{"formula": "Y3LuSc4In2N10", "sg": "C2", "xc": "HSE06", "ΔH_mix relative to Y2Sc2InN5 (C2) and Lu2Sc2InN5 (C2) [meV atom⁻¹]": 3.568}